DFT (PBEsol) predicts that the (010) facet of mercury zinc telluride Hg2ZnTe3 (Imm2, #44) (20.0 Å thick layer) (remark: doubtful: it includes the strain energy of another functional's geometry) has a γ_surf of 0.3 J m⁻².
DFT-LDA predicts that a two-dimensional (2D) nanosheet of Janus SnSSe (P3m1, #156) (1-layer) (remark: doubtful) has an ionization potential of 6.2 eV.
r2SCAN meta-GGA gives the Ti-Zn-Sn compound Ti2ZnSn (Pmmm, #47) a DOS near E_F (about ±0.4 eV) of 0.679 states/eV per atom.
rVV10 gives Hg substituting for Sb in Bi3SbSeTe5 (P1) (1 in 4) a ΔE_sub of 0.7 eV.